r2SCAN+rVV10 predicts that hexagonal La2O3(0001) dosed from the pristine state to 5.8 adsorbed HCl per nm² (cell area 1.20 nm²) (remark: a rebuilt layer, which a real surface needn't reach; from a provisional projection) has an average O-La back-bond ICOHP before surface modification (bonds that stay intact, surface O that receives 1 added H) of -2.67 eV and a bond-averaged ICOHP for intact back bonds from surface O with 1 added H to neighboring La, after modification of -1.92 eV.